Computed values

* a-InGaZnO4 (cooling rate 3 K/ps), 14 O atoms (those within 4 Å of the defect) at an O vacancy holding one H (charge +1; as H on metal; the missing O was bonded to 3 In; nearest metals In at 1.9 Å, In at 2.2 Å, In at 2.3 Å, Ga at 2.9 Å and Ga at 3.5 Å): DFT-r2SCAN (remark: not checked against measurements; a learned potential made the glass; without the cell's charged background, about 0.2 eV higher per unit of positive charge) initial-state ⟨E_B(defect) − E_B(no defect)⟩ for the O 1s level of the same atoms 0.15 eV